When defect complex V_O + 2 H near the heterointerface of an amorphous Al2O3 film on amorphous InGaZn4O7 (within non-crystalline InGaZn4O7, 2.2 Å from interface no. 1) is calculated with DFT-HSE06 (remark: one site in one model; this method missed its lab check), the isotropic Zn-67 hyperfine coupling of the atom with the most spin (charge state +1) is 226.3 MHz.